compound; space group; functional; remark; mixing energy relative to MgCN₂ and CdCN₂ in the R3̄m structure [meV per atom]
Cd₂MgC₃N₆; C2/m, no. 12; HSE06; doubtful: it includes the strain energy of another functional's geometry; 5.053